DFT results

At the r²SCAN+rVV10 level, orthorhombic InGa₂P₃ (Cmc2₁) shows a bulk modulus of 83 GPa.
At the r2SCAN level, triclinic PbHfSiO₅ (P1̄) shows a total magnetic moment per atom of 0.00 μB/atom.
According to r2SCAN, Sr2Sb2O7 (Imma) has a volumetric mass density of 5.87 g cm⁻³, an energy relative to the most stable decomposition products of -52 meV per atom and a cohesive energy per atom of 4.93 eV atom⁻¹.
According to HSE06, K2Se2 (P-62m) has a calculated minimum direct band gap of 2.23 eV and a calculated E_gap with SO coupling of 1.55 eV.
In experiments on VN (cubic, Fm-3m), the formation enthalpy is -217.1 kJ/mol (298 K). At the r2SCAN level, VN (P63mc) shows a formation energy per atom of -0.97 eV atom⁻¹.
According to Boltzmann transport with scattering in proportion to the density of states (r²SCAN's bands fitted to HSE06's, with spin-orbit coupling), tetragonal Zn₂BiSb₃ (P4₁) (temperature: 900, bands: hse06) has an undoped Seebeck coefficient at 900 K (scattering rate proportional to the DOS) of -236 uV/K.
According to r²SCAN+rVV10, cubic Mg₆BiSbN₂ (Fm3̄m) has a volumetric mass density of 5.08 g cm⁻³, an energy relative to the most stable decomposition products of 1 meV per atom and a cohesive energy per atom of 3.31 eV atom⁻¹.
According to PBEsol, rhombohedral NaSc₂ZrO₂N₂ (R3̄m) has an atomic volume of 11.5 Å³/atom.